First-principles data

## clean (110) surface of InP following HBr adsorption to a coverage of 6.1 molecules/nm², reaction HBr(g) → HBr(surface, split or whole), 1.47 nm² cell
RPA@PBEsol//r²SCAN+rVV10 results
remark: r2SCAN+rVV10 missed its lab check on metals; a rebuilt layer, which a real surface needn't reach
mean differential reaction energy over the range from zero to this coverage: -1.33 eV

## amorphous 3:1:1 indium-gallium-zinc oxide, 13 O atoms (those within 4 Å of the defect) at an O vacancy holding one H (charge +1; as H on metal; the missing O was bonded to 2 In and 1 Zn; nearest metals In at 1.9 Å, In at 2.2 Å, Zn at 3.0 Å, Ga at 3.2 Å and In at 3.7 Å)
r2SCAN meta-GGA results
remark: not checked against measurements; a learned potential made the glass; includes a lasting rearrangement of the glass; without the cell's charged background, about 0.2 eV higher per unit of positive charge
average initial-state O 1s core-level binding energy shift relative to the same atoms in the defect-free structure: 0.10 eV